With r2SCAN+D3(BJ), we obtain for TiSnS2Se2 in P3m1 a lattice parameter a of 3.622 Å and a lattice constant c of 12.05 Å. Calculations on In3NAs2 in P3m1 with PBEsol yield an atomic volume of 23.6 Å^3/atom. With PET-MAD-S 1.6 (machine-learned potential), we obtain for PbCdHgZn3Se6 in Cm a Voigt–Reuss–Hill shear modulus of 17.61 GPa, a Young's modulus (Voigt–Reuss–Hill average) of 46.46 GPa, a max. Γ phonon freq. (computed cell) of 226.0 cm⁻¹, an isotropic Poisson ratio (VRH) of 0.319, a polycrystalline P-wave velocity of 3.245 km/s and a polycrystalline shear wave velocity of 1.673 km/s. Calculations on the Al_Ni defect in Heusler MnNi2Sb in Fm-3m, no. 225 (site fraction 1/16) with PBEsol yield a lattice parameter a of 6.004 Å, a doped-site bond distance d_avg, averaged over the 8 nearest neighbours of 2.696 Å and a ΔV/V (per-atom volumes) of 1.788 %.